Computed values

cubic Fe1 Si1 in Pm3̄m, substitutional In on the Si site, 1 in 16 | r²SCAN | a-axis length: 2.752 angstrom | average nearest-neighbor distance at the 8-coordinate dopant site: 2.480 angstrom | relative change in volume per atom: 2.708 %
monoclinic Ge2 Ir1 Pt1 (001) surface in P2₁/m, 6.2 Å film | PBEsol | near-Fermi-level density of states (DOS, window half-width ≈ 0.2 eV): 0.401 states/eV per atom
rhombohedral In2 S5 Zn2 in R3m | PBEsol+D3(BJ) | formation energy: -0.70 eV per atom
cubic Cu3 Mo1 Se4 in P4̄3m, neutral Se on the Mo site, 32-atom cell, from the pure elements | optB88-vdW (remark: doubtful: it includes the strain energy of another functional's geometry) | defect formation energy: 1.83 eV
Cd2Zn3Hg3S2Te6 in C2 | TPSSh | theoretical band gap: 0.92 eV
ilmenite-type LiNbO₃ in R3̄, substitutional Sn on the Li site, 1 in 8 | HSE06 | energy of substitution: 4.64 eV
tetragonal Al1 Cu4 Zn4 (110) surface in I4/mmm, 11.0 Å film | HSE06 (remark: doubtful) | near-Fermi-level density of states (DOS, window half-width ≈ 0.2 eV): 0.206 states/eV per atom
cubic Co2 Mn1 Sn1 in Fm3̄m, substitutional As on the Co site, 1 in 16 | PBEsol | energy of substitution: 2.22 eV